tetragonal Nb4W5Co (P4/mmm)
functional: PET-OMat-S (machine-learned potential)
frequency of the lowest Γ-point optical mode (negative values denote imaginary frequencies): 41.62 1/cm

hexagonal MgWN2 (P63/mmc), -1% (0001) biaxial strain
functional: r2SCAN
remark: doubtful: two programs disagree under PBEsol
m_e*: 0.62 m_0

Mn2Fe2PdNi3 (C2/m)
functional: PBEsol+DMFT
maximum PM-phase persistent d-shell moment: 3.273 μB
max. d-shell μ_inst: 3.490 μB

trigonal BaSr2Ti3O9 (P-3m1), +0.8% (0001) biaxial strain
functional: r2SCAN
lattice strain Δd/d_0 of the (0001) planes: -0.452 %

tetragonal Ag3In2Sn2 (I4mm), +2% (001) biaxial strain
functional: SCAN
D(E) averaged from about 0.2 eV below to about 0.2 eV above E_F: 0.317 states/eV per atom

Bi3S4 (R-3m), +0.8% biaxial strain in the (0001) plane
functional: HSE06+D3(BJ)
atomic volume: 24.9 Å3/atom

Rb2Sn3Te5 (C2/m)
functional: r2SCAN
atomic volume: 39.9 Å3/atom

Ta2GaC MAX phase (P63/mmc), -2% (0001) biaxial strain
functional: r2SCAN
D(E) averaged from about 0.2 eV below to about 0.2 eV above E_F: 0.322 states/eV per atom
strain energy per atom: 11.60 meV atom⁻¹
mean in-plane normal stress in the tension-positive convention: -7.279 GPa

tetragonal Co4Rh (I4/m)
functional: PBEsol
lattice constant a: 5.616 Å
unit-cell edge length c: 3.547 Å
D_calc: 10.05 g/cc
mean NN distance: 2.454 Å
shortest Rh nearest-neighbour distance: 2.516 Å
largest Rh–ligand distance in the first coordination shell: 2.526 Å

tetragonal ordered Mg0.25Cd0.25Zn0.5Te (I-4m2)
functional: r2SCAN
D(E) averaged from about 0.2 eV below to about 0.2 eV above E_F: 0.408 states/eV per atom

rhombohedral ordered GeS0.2Se0.4Te0.4 (R-3m), under 3 GPa
functional: SOGGA11
atomic volume: 21.1 Å3/atom

triclinic C12H10Cl2ZnN2O4 (P-1), -1.5% axial strain in the [100] direction
functional: LDA
calculated E_g^dir: 2.385 eV